Q: What does DFT-r2SCAN give for CaPdO3 (P63/mmc) (at 4 GPa)?
A: The hole mass (harmonic mean over directions) is 1.989 m_e.